With PET-MAD (a learned potential), we obtain for O diffusion in amorphous SiO2 under +5.0% strain via the Ge–BH–Si⁴⁺ path, with Ge substituted for Si⁴⁺ and BH for O (model C, hop across site 46, ∠Si–O–Si = 162°) a formation energy relative to the atom in crystalline Si of -0.675 eV and an energy change in the hop of -3.86 eV. With PET-MAD (a learned potential), we obtain for O diffusion via Sn (replacing Si⁰) → Si²⁺ → CH2 (replacing O) in Si(111)/SiO2 interface model C (entry 45, d(Si–Si) = 2.42 Å, ∠Si–O–Si = 139°) an energy change in the hop of 1.45 eV and a migration barrier of 3.68 eV. Calculations on the formation of H3C–SiF2–SnH3 from SiF2 and H3C–SnH3 by insertion with CCSD(T) at the basis limit yield an insertion barrier of 102.96 kJ/mol, a reaction energy of -177.38 kJ/mol and a singlet-triplet gap of the attacker of 313.84 kJ/mol. With r2SCAN (VASP, relaxed), we obtain for In_Si at the a-Ti0.50Si0.50/Si contact (plane 5, site 1, 4 Si neighbours, sample 10) a segregation energy from the bulk of -0.299 eV, a shift of the electron barrier of 0.919 eV and a volume added by the dopant of 5.88 Å³. With HSE06 with spin–orbit coupling, we obtain for Sb for Si in the film (site 6, with 4 Ti, 1 Ge and 1 Si as neighbours) at a contact of amorphous Ti0.50(Si,Ge)0.50 on Si0.5Ge0.5, sample 12 a segregation energy from the bulk of -0.786 eV and a shift of the electron barrier of -0.0196 eV. With OrbMol (a learned potential, on PBE0 structures), we obtain for the formation of H3Si–SiCl2–OH from SiCl2 and H3Si–OH by insertion a binding energy of the complex of 48.20 kJ/mol, an insertion barrier of 21.85 kJ/mol and a reaction energy of -153.59 kJ/mol. With r²SCAN, we obtain for a (11-22) Ru GB with C solute in interstitial void 1 a segregation energy per defect of -1.01 eV, a boundary energy of 0.1 J/m² and an excess volume of 0.290 Å. Calculations on substitutional P on Si site 3 (4 Ti and 2 Si neighbors) in layer 1 of the a-Ti0.50Si0.50/Si interface (sample 7) with r2SCAN (VASP, relaxed) yield a segregation energy from the bulk of -1.25 eV, a shift of the electron barrier of -0.0569 eV and a volume added by the dopant of -0.744 Å³. Calculations on As_Si at the a-Ti0.50Si0.50/Si contact (plane 5, site 1, 4 Si neighbours, sample 11) with r2SCAN (VASP, relaxed) yield a segregation energy from the bulk of -0.23 eV, a shift of the electron barrier of -0.565 eV and a volume added by the dopant of 2.31 Å³. Calculations on the +2%-strained Al(1 ML)/Ag(111) surface with adsorbed oxygen with PET-MAD (a learned potential) yield a O adsorption energy at 1/4 ML of -5.27 eV, a O adsorption energy from 1/4 to 1/2 ML of -5.90 eV, a O adsorption energy from 1/2 to 1 ML of -6.75 eV and a upright O vibration at 1/4 ML of 370 cm⁻¹. With r²SCAN, we obtain for a Σ13(134) grain boundary in Rh with Si in hole 1 a segregation energy per defect of -1.50 eV, a boundary energy of 0.958 J/m², an excess volume of 0.555 Å and a specific resistance of 0.4941 fΩ m². With r2SCAN (VASP, unrelaxed), we obtain for P for Si in plane 4 (site 1, with 2 Ge and 2 Si as neighbours) at a contact of amorphous Ti0.62(Si,Ge)0.38 on Si0.5Ge0.5, sample 1 a segregation energy from the bulk of -0.454 eV and a shift of the electron barrier of -0.793 eV. With PET-MAD (a learned potential), we obtain for atomic oxygen on a Cu monolayer on Pd/Cu(111) at a strain of +5.5% a O adsorption energy at 1/4 ML of -2.90 eV, a O adsorption energy from 1/4 to 1/2 ML of -1.85 eV, a O adsorption energy from 1/2 to 1 ML of -0.194 eV and a upright O vibration at 1/4 ML of 411 cm⁻¹. Calculations on O on Ru(0001) exposed to 1 L O2 at 350 K with kinetic Monte Carlo on BEEF-vdW (VASP) yield an oxygen coverage of 0.23 ML. With PET-MAD (a learned potential), we obtain for a (20-23) Ru GB with F solute in interstitial void 1 a segregation energy per defect of -2.48 eV, a boundary energy of 0.203 J/m² and an excess volume of 0.512 Å. Calculations on Si(110)/SiO2 interfacial Ne migration (path Si⁰-Si³⁺-O, model C, entry no. 40, r(Si-Si) = 2.34 Å, θ(Si-O-Si) = 140°) with PET-MAD (a learned potential) yield a formation energy relative to the atom in crystalline Si of -2.65 eV and a migration barrier of 0.00891 eV. Calculations on oxygen on a monolayer of Pt on Ir on Pt(111) at -2.5% strain with BEEF-vdW (Quantum ESPRESSO, free layers: 2, k points: 12, layers: 4) yield a O adsorption energy at 1/4 ML of -0.74 eV, a O adsorption energy from 1/4 to 1/2 ML of -0.176 eV, a O adsorption energy from 1/2 to 1 ML of 0.768 eV and a upright O vibration at 1/4 ML of 448 cm⁻¹. With r2SCAN (VASP, relaxed), we obtain for substitutional Sb on Si site 2 (3 Ti and 3 Si neighbors) in layer 1 of the a-Ti0.50Si0.50/Si interface (sample 23) a segregation energy from the bulk of -1.16 eV, a shift of the electron barrier of -0.103 eV and a volume added by the dopant of 7.91 Å³. Calculations on the +3%-strained Mo(1 ML)/Pt(111) surface with adsorbed oxygen with BEEF-vdW (VASP) yield a O adsorption energy at 1/4 ML of -4.31 eV, a O adsorption energy from 1/4 to 1/2 ML of -4.27 eV, a change in work function at 1/4 ML of -0.18 eV and a upright O vibration at 1/4 ML of 464 cm⁻¹. Calculations on atomic oxygen on a +4% strained V(110) surface with r2SCAN (VASP) yield a O adsorption energy at 1/4 ML of -5.71 eV, a O adsorption energy from 1/4 to 1/2 ML of -5.02 eV, a change in work function at 1/4 ML of -0.22 eV and a upright O vibration at 1/4 ML of 519 cm⁻¹. Calculations on a Σ3(112) grain boundary in Mo with C in hole 1, in a 2-fold cell with PET-MAD (a learned potential) yield a segregation energy per defect of -1.28 eV, a boundary energy of -0.256 J/m² and an excess volume of 0.300 Å. Calculations on Al_Si at the a-Ti0.33Si0.67/Si contact (plane 2, site 3, 4 Si neighbours, sample 1) with r2SCAN (VASP, relaxed) yield a segregation energy from the bulk of -1.21 eV, a shift of the electron barrier of 0.127 eV and a volume added by the dopant of -4.49 Å³. With PET-MAD (a learned potential), we obtain for Si diffusion across the Si³⁺-O-Si⁴⁺ bridge with its Si³⁺ replaced by C at the SiO2/Si(110) interface (model A, site 1, Si-O-Si bond angle 125°, strain -0.1%) an energy change in the hop of 1.78 eV and a migration barrier of 1.86 eV. With r2SCAN (CP2K, on a learned potential's structure, mesh: 2), we obtain for Pb migrating at the Si(001)–SiO2 boundary (path Si⁰→Si³⁺→O, model A, entry #37, r(Si–Si) = 2.33 Å, θ(Si–O–Si) = 143°) a formation energy relative to the atom in crystalline Si of 3.22 eV and an energy change in the hop of 1.31 eV. Calculations on the Ir Σ3(111) grain boundary with F substituted at the loose site (2× supercell) with r²SCAN yield a segregation energy per defect of -1.51 eV, an excess volume of 1.17 Å and a specific resistance of 0.957 fΩ m². With PET-MAD (a learned potential), we obtain for atomic oxygen on the Pt monolayer supported on Rh/Ir(111) a O adsorption energy at 1/4 ML of -1.58 eV, a O adsorption energy from 1/4 to 1/2 ML of -0.974 eV, a O adsorption energy from 1/2 to 1 ML of 0.28 eV and a upright O vibration at 1/4 ML of 441 cm⁻¹. With HSE06 (Psi4), we obtain for the formation of Cl3Si–SiF2–AsH2 from SiF2 and Cl3Si–AsH2 by insertion a binding energy of the complex of 4.78 kJ/mol, an insertion barrier of 79.95 kJ/mol and a reaction energy of -124.37 kJ/mol. Calculations on atomic oxygen on a -3% strained Pd(111) surface with HSE06 (VASP) yield a O adsorption energy at 1/4 ML of -0.782 eV, a O adsorption energy from 1/4 to 1/2 ML of -0.146 eV, a O adsorption energy from 1/2 to 1 ML of 1.60 eV and a change in work function at 1/4 ML of 0.52 eV. With r2SCAN (VASP), we obtain for chemisorbed O on 1 ML of W on Os-covered Pd(111) strained by -1% a O adsorption energy at 1/4 ML of -4.28 eV, a O adsorption energy from 1/4 to 1/2 ML of -4.35 eV and a O adsorption energy from 1/2 to 1 ML of -3.50 eV. Calculations on P_Si at the a-Hf0.50Si0.50/Si contact (plane 4, site 1, 4 Si neighbours, sample 3) with r²SCAN yield a volume added by the dopant of 1.47 Å³, an energy left once the dopant is taken out of 0.00024 eV and a volume change left once the dopant is taken out, in size of 0.27 Å³. With CCSD(T) (PySCF, basis: jun-cc-pV(T+d)Z, threshold: 0.0001), we obtain for the process in which HF and H2O jointly react with F3Si-OSiF3 a barrier of 0.134 eV and a reaction energy of -0.082 eV. Calculations on C migration along the C(Si³⁺ site)–C(O site)–C(Si⁴⁺ site) path at the Si(111)/SiO2 interface (model A, across site 40, Si–O–Si angle 159°) with r2SCAN (VASP, on a learned potential's structure) yield an energy change in the hop of 0.00140 eV and a migration barrier of 4.18 eV.